Calculated properties

* BiAs3Se6 (P2_1/m), P atom occupying a Se lattice site (P_Se) (site 2 of 6), on 1 of 24 sublattice sites: LDA theoretical largest gap near EF 0.521 eV, theoretical electronic gap between occupied and empty levels 0.000 eV
* Ba2LiAg3Ge4 (P-4m2): r²SCAN reflectance R at λ = 589 nm 58.52 %, real part of the complex refractive index at 589 nm 1.351, extinction coefficient at 589 nm 2.738, real part of the complex refractive index at 193 nm 1.133, extinction coefficient at 193 nm 1.709
* NpCu2Ge2 (I4/mmm), (100) slab, 6.0-Å-thick slab: GGA-PBEsol surface formation energy 1.7 J m⁻²
* Cu5Sb (C2/m), (010) slab, 3.7-Å-thick slab: r²SCAN WF 4.3 eV
* Ta2SnO6 (C2/m), (010) slab, 7.7-Å-thick slab: r²SCAN electron affinity 2.9 eV
* CaMgS2O8 (P-3m1): GGA-PBEsol bulk modulus B0 80 GPa
* NbPt3 (I4/mmm), Pd atom occupying a Pt lattice site (Pd_Pt) (site 1 of 2), 16.7% Pd-doped: AM05 N(E) within ~0.4 eV of EF 0.515 states/eV per atom
* CdHgSe2 (Cm), (010) slab, 4.3-Å-thick slab: r²SCAN electron affinity 4.0 eV
* PdAg4Sn (C2/m), (010) slab, 4.3-Å-thick slab: GGA-PBEsol surface formation energy 1.0 J m⁻²
* D022 TaAl3 (I4/mmm), Mn substituting for Ta, 11.1% Mn: PBEsol+DMFT largest screened d-shell local moment in the paramagnetic phase 2.206 Bohr magnetons, largest equal-time local magnetic moment of any d shell 2.682 Bohr magnetons
* Pb5S3Te2 (R-3m), (010) slab, 4.3-Å-thick slab: LDA electron affinity 3.7 eV
* TlCr5S8 (C2/m), neutral Cr vacancy (site 2 of 3), 28-atom cell: r2SCAN+rVV10 (remark: not the ground state) theoretical largest gap near EF 0.634 eV, theoretical electronic gap between occupied and empty levels 0.000 eV
* Sn2GeS3Se3 (P3m1), neutral S-on-Ge antisite defect (S_Ge), 36-atom cell, μi = μi(pure element): rVV10 ΔEf 1.2 eV
* MoNi2 (I4/mmm): MACE-MPA-0 (machine-learned potential) elastic constant C44 116.3 GPa, Poisson's ratio from the Hill-averaged bulk and shear moduli 0.356, longitudinal sound velocity vl (polycrystalline) 5.369 km/s, transverse elastic wave velocity in the polycrystal 2.537 km/s, Debye temperature derived from elastic moduli 366.5 K
* ZrSn3S6Te2 (Cm), P atom occupying a S lattice site (P_S) (site 2 of 4), on 1 of 12 sublattice sites: r²SCAN N(E) within ~0.4 eV of EF 0.170 states/eV per atom
* Cd4Mg3ZnO8 (P1): MACE-MPA-0 (machine-learned potential) formation energy from the elements -1.8 eV per atom
* Ca4AuAg2 (R-3m), neutral C interstitial, 28-atom cell: r²SCAN N(E) within ~0.4 eV of EF 0.596 states/eV per atom
* Fe2IrAl3 (P4/mmm): mBEEF theoretical band gap 0.0 eV
* PuGa6 (P4/nbm): GGA-PBEsol (remark: not the ground state) N(E) within ~0.4 eV of EF 1.171 states/eV per atom, DOS spin polarization near EF 74.64 %, maximum site-projected spin moment 5.018 Bohr magnetons
* Fe5Co3PdNi (P4mm), (110) slab, 5.7-Å-thick slab: GGA-PBEsol surface formation energy 2.5 J m⁻²
* RbBrF6 (R-3m), (11-20) slab, 3.9-Å-thick slab: TASK electron affinity 3.5 eV
* LaZrNi8B2 (P6/mmm), neutral Zr-on-Ni antisite defect (Zr_Ni) (6-fold site), 36-atom simulation cell: r²SCAN N(E) within ~0.4 eV of EF 0.542 states/eV per atom
* MgHgS2 (Cm), (010) surface, 6.2 Å film: GGA-PBEsol surface formation energy 0.5 J m⁻²
* CaHf3N4 (P63/mmc), Cd substituting for Ca, 1 in 6: GGA-PBEsol substitution energy 3.5 eV
* CdInSbS (R3m), (11-20) slab, 4.4-Å-thick slab: GGA-PBEsol electron affinity 3.4 eV
* Sn2Si3 (I-4m2), neutral Sn-on-Si antisite defect (Sn_Si) (site 2 of 3), 30-atom simulation cell: HISS theoretical largest gap near EF 0.794 eV, theoretical electronic gap between occupied and empty levels 0.794 eV
* Zr2Rh2Au (P4/mbm), (100) slab, 3.7-Å-thick slab: PET-OMAD-S (machine-learned potential) surface formation energy 1.8 J m⁻²
* In2AlSb3 (Pmmn), neutral In vacancy (V_In) (site 2 of 2), 24-atom simulation cell: GGA-PBEsol N(E) within ~0.4 eV of EF 0.434 states/eV per atom
* HfV2B6 (P6/mmm), (10-10) slab, 9.1-Å-thick slab: mBEEF N(E) within ~0.2 eV of EF 0.264 states/eV per atom
* Li2CuAs (P-3m1), neutral Cu vacancy, 32-atom cell, from the pure elements: HSE (remark: doubtful: it includes the strain energy of another functional's geometry) ΔEf 0.6 eV
* Sr3CaAl8 (P3m1): optB88-vdW N(E) within ~0.4 eV of EF 0.484 states/eV per atom
* Ti5SeS3 (Cm): r²SCAN N(E) within ~0.4 eV of EF 0.721 states/eV per atom, mixing energy relative to Ti5Se4 and Ti5S4 in the I4/m structure 1.910 meV/atom